## tetragonal Au₃Ag₁₂Cu (P4/mmm, No. 123), Pd substitutional on Ag (Pd_Ag) (site 1 of 5), 1 in 24
hybrid DFT (HSE06) results
substitution energy: -0.4 eV

## B-tantalum(V) oxide, Sb substitutional on Ta (Sb_Ta), 1 in 8
DFT (r2SCAN) results
substitution energy: 5.7 eV

## L12 TaCo₃, Ca substitutional on Ta (Ca_Ta), 1 in 8
SCAN+rVV10 results
remark: doubtful: it includes the strain energy of another functional's geometry
substitution energy: 3.9 eV

## Sn3PtS7Se (Cm), Sb substituting for Sn (next to 6 S), 1 in 6
DFT (PBEsol) results
substitution energy: 1.1 eV

## cubic Cu₇Al (Fm3̄m, No. 225), Pb substitutional on Al (Pb_Al), 1 in 4
DFT (r2SCAN) results
substitution energy: 2.1 eV

## tetragonal CrFe₂Al (P4/mmm, No. 123), W substitutional on Cr (W_Cr), 1 in 8
MACE-MPA-0 (machine-learned potential) results
substitution energy: 0.0 eV

## PuNi5 (P6/mmm), Co substituting for Ni (6-fold site), 1 in 30
SevenNet-l3i5 (machine-learned potential) results
substitution energy: 0.5 eV

## InAl3B2As6 (P1), Si substituting for B (site 1 of 2), 1 in 4
hybrid DFT (HSE06) results
remark: doubtful: it includes the strain energy of another functional's geometry
substitution energy: -0.7 eV

## trigonal Zr₃Cu₄Ge₂ (P31m, No. 157), Pt substitutional on Cu (Pt_Cu) (9-fold site), 1 in 12
DFT (r2SCAN) results
substitution energy: -1.3 eV

## trigonal ordered In₀.₈₇₅Al₀.₁₂₅As₀.₃₇₅Sb₀.₆₂₅ (P3m1, No. 156), Sn substitutional on Al (Sn_Al), 1 in 4
DFT (r2SCAN) results
substitution energy: 0.7 eV

## triclinic MgPb₃Sn₂Te₆ (P1̄, No. 2), S substitutional on Te (S_Te) (next to 3 Pb and 3 Sn), 1 in 18
PET-OMAD-S (machine-learned potential) results
substitution energy: -0.2 eV

## trigonal Sc₆Sn₂Si (P31m, No. 157), Nb substitutional on Sc (Nb_Sc) (12-fold site), 1 in 18
optB88-vdW results
remark: doubtful: it includes the strain energy of another functional's geometry
substitution energy: 0.6 eV

## monoclinic Hf₂PdNiSi₄ (Pm, No. 6), Ge substitutional on Si (Ge_Si) (site 4 of 4), 1 in 16
PET-MAD-S 1.6 (machine-learned potential) results
substitution energy: 0.2 eV

## Na2NbF6 (P42/mnm), Sb substituting for Nb, 1 in 4
DFT (PBEsol) results
substitution energy: 1.8 eV

## trigonal ordered W₀.₅Mo₀.₅S₀.₂₅Te₁.₇₅ (P3m1, No. 156), Sn substitutional on W (Sn_W) (next to 6 Te), 1 in 6
rVV10 results
substitution energy: 2.5 eV

## monoclinic BaAu₃Ge (C2/m, No. 12), Sb substitutional on Ge (Sb_Ge), 1 in 6
hybrid DFT (HSE06) results
substitution energy: 0.1 eV

## monoclinic Pd₆Cu₂Ge (C2/m, No. 12), As substitutional on Ge (As_Ge), 1 in 4
DFT (r2SCAN) results
substitution energy: 0.5 eV

## tetragonal Al₂SSe₂ (I4₁md, No. 109), As substitutional on S (As_S), 1 in 6
DFT-LDA results
remark: doubtful: it includes the strain energy of another functional's geometry
substitution energy: 2.6 eV

## orthorhombic La₂YPt₄Ga₃ (C222, No. 21), Al substitutional on Ga (Al_Ga) (8-fold site), 1 in 9
DFT (PBEsol) results
substitution energy: 0.0 eV

## tetragonal PdNiGe (P4/nmm, No. 129), Mn substitutional on Ni (Mn_Ni), 1 in 8
hybrid DFT (HSE06) results
substitution energy: 1.4 eV

## monoclinic V₅S₈ (pentavanadium octasulfide) (C2/m, No. 12), Rh substitutional on S (Rh_S) (site 1 of 3), 1 in 16
DFT (PBEsol) results
substitution energy: 2.6 eV

## monoclinic ordered Hf₀.₂₅Zr₀.₅Ti₀.₂₅Te₂ (P2/m, No. 10), Sb substitutional on Te (Sb_Te) (next to 1 Ti and 2 Zr), 1 in 16
optB88-vdW results
remark: doubtful: it includes the strain energy of another functional's geometry
substitution energy: 1.2 eV

## orthorhombic SrCaPb (Pnma, No. 62), Sn substitutional on Pb (Sn_Pb), 1 in 8
PET-OMat-S+D3(BJ) (machine-learned potential) results
substitution energy: -0.4 eV

## monoclinic La₃NOS₂ (C2/m, No. 12), Br substitutional on S (Br_S) (6-fold site), 1 in 8
DFT-LDA results
remark: doubtful: it includes the strain energy of another functional's geometry
substitution energy: 0.6 eV